Formula, Symmetry, Functional, Wire-grid extinction ratio at 193 nm [dB], Wire-grid transmittance at 193 nm [%]
telluronevskite (Bi3TeSe2), -, "Meep, on r²SCAN+D4", 2.5, 15
Cu11V6O26, P-1, "Meep, on r²SCAN+U with the gap of HSE06", 39.1, 25